Simulation summary

Within DFT (r2SCAN), tetragonal rubidium manganese cobalt fluoride (Rb₂MnCoF₆) (P4/mmm, No. 123) is found to have a magnetic moment of 0.20 μB/atom.
Hf2ZrNbO8 (Amm2) was studied in DFT (PBEsol), where its unit-cell parameter a equals 3.559 angstrom, its unit cell dimension b equals 7.118 angstrom, its lattice parameter c equals 10.22 angstrom, its theoretical density equals 8.587 g/cm³, its nearest-neighbor distance averaged over all atoms equals 2.052 angstrom and its shortest Hf–neighbor distance in the first coordination shell equals 2.051 angstrom.
Within HSEsol, tetragonal tungsten molybdenum oxide (WMoO₆) (P4mm, No. 99) (under uniaxial strain of +1.6% in the [100] direction) is found to have a calculated band gap of 1.12 eV.
Within DFT (r2SCAN), trigonal lithium copper chromium fluoride (Li₃CuCr₂F₁₂) (P3̄, No. 147) is found to have a maximum atom-resolved spin moment of 2.600 μB.
Within PBE+U, cubic europium nickel antimonide (Eu₃Ni₃Sb₄) (I4̄3d, No. 220) is found to have a mean atomic volume of 23.5 A^3/atom.
Within DFT (PBE), NbSnS3Se (P3m1) is found to have an electronic density of states near the Fermi level (within about 0.2 eV) of 0.384 states/eV per atom.
Cs2AgYCl6 (Fm-3m) was studied in HSE06@PBE, where its calculated direct gap Eg,dir equals 5.851 eV.
hexagonal Ge₂Pd₆Si (P6̄2m, No. 189) (+1.2% (0001) biaxial strain) was studied in DFT (LDA), where its electronic density of states near the Fermi level (within about 0.2 eV) equals 0.260 states/eV per atom.
trigonal GeSb₂Sc₂Se₇ (P3̄m1, No. 164) (+1.5% biaxial strain parallel to (0001), zero out-of-plane strain) was studied in hybrid DFT (HSE06), where its calculated band gap equals 0.79 eV.
Experimentally, LiH (Fm-3m) has a shear modulus of 35 GPa (polycrystal, 298 K, 7Li isotope, ultrasound), a Young's modulus of 78.1 GPa (polycrystal, 298 K, 6Li isotope, ultrasound) and a Poisson's ratio of 0.086 (polycrystal, 298 K, 7Li isotope, ultrasound). Within DFT (PBEsol), LiH (P63/mmc) is found to have a shear modulus (VRH average) of 19.82 GPa, a Hill Young's modulus EH of 48.85 GPa and a Voigt-Reuss-Hill Poisson ratio ν_VRH of 0.232.
Within SevenNet-0 (machine-learned potential), YAl3N4 (Pm-3m) is found to have a mean atomic volume of 10.8 A^3/atom.
cubic As₃In₄P (P4̄3m, No. 215) (under uniaxial strain of -0.8% in the [111] direction) was studied in MS2, where its calculated direct gap Eg,dir equals 0.200 eV.
Within rev-vdW-DF2, orthorhombic BCuS₂ (Amm2, No. 38) is found to have a ΔEf of -0.30 eV per atom.
Al4SbP3 (P-43m) was studied in PET-OMAD-S (machine-learned potential), where its ΔEf equals -0.41 eV per atom.
Within PBE+U, Na2Cr6O13 (C2/m) is found to have a magnetic moment of 0.57 μB/atom.
Within Stillinger-Weber (force field), CdZnSSe (P3m1) (at 2 GPa) is found to have a mean atomic volume of 22.9 A^3/atom.